DFT results

L12 NaPb3 by GGA-PBEsol -> density 9.382 g/cm³, mean distance to the nearest neighbour 3.430 Å, lattice constant a 4.850 Å, mean distance from the Na site to its 12 nearest neighbours 3.430 Å [observed: a = 4.88 Å (fcc)]
Hg2SSe (space group Cm) by GGA-PBEsol -> density 7.806 g/cm³, mean distance to the nearest neighbour 2.580 Å, lattice constant a 15.72 Å, lattice constant b 4.253 Å, lattice constant c 7.373 Å, β of the conventional cell 117.9 °